Compound & Space group & Case & Theory & Result \\
\hline
ordered Ge$_{0.25}$Si$_{0.75}$O$_{2}$ & C2/m & biaxial ε$_{∥}$ = -1.5%, (100) plane & GGA-PBE & longest distance from Si to its first shell of neighbours 1.873 Å; strain normal to the (100) plane 1.444 % \\
TiSi & Cmmm & biaxial ε$_{∥}$ = +1%, (010) plane & GGA-PBEsol & longest distance from Si to its first shell of neighbours 2.792 Å; strain normal to the (010) plane -1.337 % \\
Si$_{3}$C$_{2}$ & Imm2 & pressurized to 10 GPa & GGA-PBE & longest distance from Si to its first shell of neighbours 2.811 Å; change in volume -7.667 % \\
ordered BaSi$_{1.5}$Ge$_{0.5}$ & Imm2 & uniaxial strain ∥ [010]: +3% & GGA-PBEsol & longest distance from Si to its first shell of neighbours 2.531 Å; mean transverse strain -0.832 % \\
GeSi$_{2}$N$_{4}$ & P2$_{1}$/m & biaxial ε$_{∥}$ = +1%, (001) plane & LDA & longest distance from Si to its first shell of neighbours 1.754 Å; strain normal to the (001) plane -0.764 % \\
SnGeSi4O12 & C2 & +2% biaxial strain in the (001) plane & GGA-PBE & longest distance from Si to its first shell of neighbours 1.649 Å; strain normal to the (001) plane -0.067 % \\
ScInSi$_{2}$O$_{7}$ & C2 & uniaxial strain ∥ [010]: +1% & GGA-PBE & longest distance from Si to its first shell of neighbours 1.655 Å; mean transverse strain -0.318 % \\
Ge3Si7 & Imm2 & +0.8% biaxial strain in the (001) plane & GGA-PBEsol & longest distance from Si to its first shell of neighbours 2.402 Å; strain normal to the (001) plane -0.634 % \\
ZrW4Ti3Si8 & Pm & -1.5% uniaxial strain along [100] & GGA-PBE & longest distance from Si to its first shell of neighbours 2.998 Å; mean transverse strain 0.481 % \\
PtNi$_{3}$GeSi$_{3}$ & Pm & biaxial ε$_{∥}$ = +0.8%, (001) plane & GGA-PBE & longest distance from Si to its first shell of neighbours 2.874 Å; strain normal to the (001) plane -0.861 % \\
NbTi$_{2}$Si$_{6}$ & C222 & uniaxial strain ∥ [010]: +0.75% & GGA-PBE & longest distance from Si to its first shell of neighbours 3.305 Å; mean transverse strain -0.089 % \\
orthorhombic tridymite (SiO$_{2}$) & C222$_{1}$ & uniaxial strain ∥ [100]: -0.75% & GGA-PBE & longest distance from Si to its first shell of neighbours 1.637 Å; mean transverse strain -0.134 % \\